Simulation summary

1. cation-codoped polar orthorhombic HfO$_2$ containing Sr (3.12% of cation sites) and Mo (3.12% of cation sites), zero stress, single Hf$_{30}$SrMoO$_{64}$ SQS cell, homogeneous polarization switching with polar and spacer layers interchanged: r2SCAN+rVV10 (remark: another path to the same state is lower) volume per cation at the transition state 35.39 Å^3, calculated bandgap energy (at the transition state) 2.58 eV
2. wurtzite AlN with Ca on 16.7% of the cation sites and Ti on 16.7% of the cation sites, (0001) film at +1% biaxial strain, one quasi-random Al32Ca8Ti8N48 cell, lowest unconstrained path found for polarization reversal in 48 formula units: r2SCAN+rVV10 volume per cation at the transition state 23.65 Å^3, c/a ratio at the transition state 1.544, calculated bandgap energy (at the transition state) 1.79 eV
3. antipolar orthorhombic (Pbca) HfO2 with Y on 6.25% of the cation sites and Nb on 6.25% of the cation sites, clamped to the polar phase's (001) plane at +2% biaxial strain, in its own lowest orientation, one quasi-random Hf28Y2Nb2O64 cell: r2SCAN+rVV10 unit-cell volume per cation site 33.78 Å^3, average in-plane normal stress, (σ$_1$ + σ$_2$)/2, tension positive 7.8 GPa
4. P21/c monoclinic phase of HfO$_2$ with Ba dopants at 6.25% of cation sites and charge-neutralizing O vacancies at 3.12% of sites, epitaxially strained to the (111) plane of the polar phase at +2% biaxial strain, in its own lowest-energy orientation, single Hf$_{30}$Ba$_2$O$_{62}$ SQS: r2SCAN+rVV10 (remark: the monoclinic phase is strongly distorted) unit-cell volume per cation site 35.96 Å^3, average in-plane normal stress, (σ$_1$ + σ$_2$)/2, tension positive 4.8 GPa
5. rock-salt Zn$_{0.67}$Mg$_{0.33}$O with 4.17% Sn substitution and 4.17% compensating cation vacancies (both per cation site), zero stress, one Zn$_{28}$Mg$_{16}$Sn$_2$O$_{48}$ special quasirandom structure (SQS): r2SCAN+rVV10 unit-cell volume per cation site 19.18 Å^3
6. ZrO$_2$:Ce (Pca2₁, Ce on 6.25% of cation sites), epitaxially strained to the (001) plane of the polar phase at +2% biaxial strain, in its own lowest-energy orientation, single Zr$_{30}$Ce$_2$O$_{64}$ SQS: r2SCAN+rVV10 unit-cell volume per cation site 35.17 Å^3, average in-plane normal stress, (σ$_1$ + σ$_2$)/2, tension positive 6.0 GPa
7. Pca21-phase ZrO$_2$ doped with 3.12% La and 3.12% Sc (cation-site basis) and containing 1.56% compensating O vacancies (O-site basis), zero stress, one Zr$_{30}$LaScO$_{63}$ SQS supercell, coherent switching path through the t-phase: r2SCAN+rVV10 volume per cation at the transition state 34.26 Å^3, calculated bandgap energy (at the transition state) 4.02 eV
8. cation-codoped polar orthorhombic HfO$_2$ containing Al (12.5% of cation sites) and W (6.25% of cation sites), zero stress, single Hf$_{26}$Al$_4$W$_2$O$_{64}$ SQS, lowest-energy unconstrained switching path found, 32 f.u. reversed: r2SCAN+rVV10 volume per cation at the transition state 32.83 Å^3, calculated bandgap energy (at the transition state) 2.63 eV